formula & space group & theory & result \\
\hline
K2MgPb6 & P-3m1 & DFT (PBEsol) & ω_log 5.2 meV; clean-limit London penetration depth 61 nm; clean-limit coherence length 307 nm; relative width of the superconducting gap distribution on the Fermi surface 39 %; λep⟨(ħω)²⟩ 39 meV² \\
SrPdC3 & P6/mmm & DFT (PBEsol) & ω_log 20.4 meV; clean-limit London penetration depth 53 nm; clean-limit coherence length 2722 nm; λep⟨(ħω)²⟩ 1403 meV² \\
Li2HgPb & #123 & DFT (PBEsol) & ω_log 7.2 meV; clean-limit London penetration depth 33 nm; clean-limit coherence length 526 nm; relative width of the superconducting gap distribution on the Fermi surface 23 %; λep⟨(ħω)²⟩ 138 meV² \\
rocksalt thorium monophosphide & - & DFT (PBEsol) & ω_log 16.1 meV; λep⟨(ħω)²⟩ 147 meV² \\
CaIrSn2 & #63 & DFT (PBEsol) & ω_log 12.4 meV; λep⟨(ħω)²⟩ 68 meV² \\
TiCuH & #123 & DFT (PBEsol) & ω_log 21.3 meV; clean-limit London penetration depth 41 nm; clean-limit coherence length 2280 nm; λep⟨(ħω)²⟩ 467 meV² \\
YRhSn & #189 & DFT (PBEsol) & ω_log 8.4 meV; clean-limit London penetration depth 74 nm; clean-limit coherence length 359 nm; relative width of the superconducting gap distribution on the Fermi surface 253 %; λep⟨(ħω)²⟩ 91 meV² \\
ThAuSi & #109 & DFT (PBEsol) & ω_log 10.0 meV; clean-limit London penetration depth 84 nm; clean-limit coherence length 90 nm; relative width of the superconducting gap distribution on the Fermi surface 69 %; λep⟨(ħω)²⟩ 139 meV² \\
ScAl7 & #225 & DFT (PBEsol) & ω_log 22.6 meV; clean-limit London penetration depth 34 nm; clean-limit coherence length 274 nm; relative width of the superconducting gap distribution on the Fermi surface 32 %; λep⟨(ħω)²⟩ 382 meV² \\
β-tungsten monoboride & - & DFT (PBEsol) & ω_log 23.2 meV; clean-limit London penetration depth 34 nm; clean-limit coherence length 109 nm; relative width of the superconducting gap distribution on the Fermi surface 48 %; λep⟨(ħω)²⟩ 843 meV² \\
HgPo & Fm-3m & DFT (PBEsol) & ω_log 4.1 meV; clean-limit London penetration depth 41 nm; clean-limit coherence length 135 nm; relative width of the superconducting gap distribution on the Fermi surface 51 %; λep⟨(ħω)²⟩ 38 meV² \\
LaSb3 & #221 & DFT (PBEsol) & ω_log 6.4 meV; clean-limit London penetration depth 39 nm; clean-limit coherence length 122 nm; relative width of the superconducting gap distribution on the Fermi surface 24 %; λep⟨(ħω)²⟩ 73 meV² \\